DFT results

| Crystal | System | Theory | Remark | Thermodynamic threshold energy at 0 K [eV] |
|---|---|---|---|---|
| gas-phase dissociative electron attachment e⁻ + IrCp(C2H4)(CO) → IrCp(C2H4)⁻ + CO | - | ωB97M-V//ωB97X-D3(BJ) | not checked against measurements; far from the other functionals | 1.58 |
| the gas-phase dissociative electron attachment e⁻ + SnH3(SiMe3) → SnH2(SiMe3)⁻ + H | - | PBE0-D3(BJ)//ωB97X-D3(BJ) | not checked against measurements | 1.21 |
| gas-phase DI channel e⁻ + HfOF2 → 2e⁻ + HfOF⁺ + F | - | ωB97M-V//ωB97X-D3(BJ) | not checked against measurements | 14.13 |
| gas-phase dissociative electron attachment e⁻ + HCOOMe → CH2OCHO + H⁻ | parent molecule: methyl formate | ωB97M-V//ωB97X-D3(BJ) | not checked against measurements | 3.43 |
| electron-induced dipolar dissociation of gaseous TiCl3(NC4H8) into Cl⁻ and TiCl2(NC4H8)⁺ | ligand: pyrrolidino | ωB97M-V//ωB97X-D3(BJ) | not checked against measurements | 7.99 |
| gas-phase reaction e + SnH2(PH3) → PH3⁺ + SnH2 + 2e | - | CCSD(T)//ωB97X-D3(BJ) | not checked against measurements | 10.39 |
| gas-phase dissociative attachment (e + AlH(NH3) → NH3 + AlH⁻) | - | ωB97M-V//ωB97X-D3(BJ) | not checked against measurements | 0.43 |
| the gas-phase ion-pair formation e⁻ + ZnCl2(PMe3) → ZnCl2⁻ + PMe3⁺ + e⁻ | - | PBE0-D3(BJ)//ωB97X-D3(BJ) | not checked against measurements | 7.57 |
| gas-phase dissociative electron attachment e⁻ + iPr-amd → (CH3)2CHNC(CH3)N⁻ + iPr | parent molecule: the neutral radical of the N,N'-diisopropylacetamidinato ligand | PBE0-D3(BJ)//ωB97X-D3(BJ) | not checked against measurements | 1.25 |
| gas-phase dissociative ionization e⁻ + GaH3(NCMe) → GaH2(NCMe)⁺ + H + 2 e⁻ | NCMe: acetonitrile | CCSD(T)//ωB97X-D3(BJ) | not checked against measurements | 8.85 |
| ReI2 + I⁺ + 2e⁻ channel in the electron ionization of gas-phase ReI3 | - | PBE0-D3(BJ)//ωB97X-D3(BJ) | not checked against measurements; includes a large, rough spin-orbit shift | 12.58 |
| gas-phase ion-pair formation e⁻ + MgCp(SH) → MgCp⁺ + SH⁻ + e⁻ | - | CCSD(T)//ωB97X-D3(BJ) | not checked against measurements | 7.97 |
| dissociative electron attachment to gas-phase SnF4(NH3) giving SnF3(NH3)⁻ (a weakly bound complex of fragments) + F | - | ωB97M-V//ωB97X-D3(BJ) | not checked against measurements | 1.20 |
| gas-phase ion-pair formation e⁻ + InBr3(OMe2) → InBr3⁻ + Me2O⁺ + e⁻ | - | ωB97M-V//ωB97X-D3(BJ) | not checked against measurements | 8.28 |
| gas-phase dissociative ionization e⁻ + WF6(PMe3) → WF6⁺ + PMe3 + 2 e⁻ | - | PBE0-D3(BJ)//ωB97X-D3(BJ) | not checked against measurements | 14.39 |
| gas-phase dissociative ionization e⁻ + InMe2(NH2) → InMe(NH2)⁺ + CH3 + 2 e⁻ | - | CCSD(T)//ωB97X-D3(BJ) | not checked against measurements | 9.00 |
| the gas-phase dissociative electron attachment e⁻ + Ge(SMe)4 → Ge(SMe)3 + SMe⁻ | - | ωB97M-V//ωB97X-D3(BJ) | not checked against measurements | 1.30 |
| the gas-phase dissociative ionization e⁻ + SnHEt → SnEt⁺ + H + 2 e⁻ | - | PBE0-D3(BJ)//ωB97X-D3(BJ) | not checked against measurements | 9.21 |
| GeCl3(NH3) + Cl⁺ + 2e⁻ channel in the electron ionization of gas-phase GeCl4(NH3) | - | B2GP-PLYP-D3(BJ)//ωB97X-D3(BJ) | not checked against measurements | 16.25 |
| gas-phase dissociative ionization e⁻ + SiMe2F(NHSiMe3) → SiMe2F + NHSiMe3⁺ (rearranged) + 2 e⁻ | - | r2SCAN-D4//ωB97X-D3(BJ) | not checked against measurements | 10.61 |
| H⁻ + H2CN channel in DEA to gaseous CH2=NH | parent molecule: methanimine | CCSD(T)//ωB97X-D3(BJ) | not checked against measurements | 2.99 |
| gas-phase dissociative ionization e⁻ + Fe(CO)3(NMe3) → Fe(CO)3 + NMe3⁺ + 2 e⁻ | - | B2GP-PLYP-D3(BJ)//ωB97X-D3(BJ) | not checked against measurements; spin-contaminated | 8.75 |
| neutral loss of NH2 on electron ionization of gaseous InF(NH2)2 (products: InF(NH2)⁺ + NH2 + 2 e⁻) | - | PBE0-D3(BJ)//ωB97X-D3(BJ) | not checked against measurements | 10.59 |
| electron-induced dipolar dissociation of gaseous RuCl(OH) into Cl⁻ and Ru(OH)⁺ | - | r2SCAN-D4//ωB97X-D3(BJ) | not checked against measurements | 8.43 |